Simulation summary

We ran RPBE//r2SCAN+rVV10 on the reaction 1/2 S2(g) → S(surface) on initially bare Ge(100), with buckled dimers (p(2×2)), after adsorbing 12.5 S per nm² (1.28 nm² cell) (remark: r2SCAN+rVV10 missed its lab check on metals; a rebuilt layer, which a real surface needn't reach) and found that its mean ΔE_rxn from zero up to this coverage is -1.15 eV and its mean energy of reaction for raising the coverage from 9.4 per nm² to this value is -1.05 eV.
We ran RPBE//r2SCAN+rVV10 on the reaction HCl(g) → HCl(surface, split or whole) on 14.9 HCl nm⁻² on initially bare 4H-SiC(112̄0) (1.07 nm² cell) (remark: r2SCAN+rVV10 missed its lab check on metals; a rebuilt layer, which a real surface needn't reach) and found that its mean ΔE_rxn from zero up to this coverage is -1.36 eV and its mean energy of reaction for raising the coverage from 11.2 per nm² to this value is 0.04 eV.
When the reaction O(surface) + 2 HBr(g) → 2 Br(surface) + H2O(g) on initially unmodified, bare monoclinic HfO₂(1̄11) in which 6.9 O per square nanometre have each given way to 2 Br (1.31 nm² cell) is calculated with RPA@PBEsol//r2SCAN+rVV10 (remark: not checked against measurements; a rebuilt layer, which a real surface needn't reach), the mean ΔE_rxn from zero up to this coverage is -0.56 eV.
We ran r2SCAN+rVV10 on the reaction H(surface) + HI(g) → I(surface) + H2(g) on silicon (110), monolayer hydrogen-terminated (one H per top Si atom), after 4.8 H per nm² are replaced by iodine (1.25 nm² cell) (remark: this method missed its lab check on metals) and found that its mean ΔE_rxn from zero up to this coverage is -0.77 eV and its mean energy of reaction for raising the coverage from 2.4 per nm² to this value is -0.65 eV.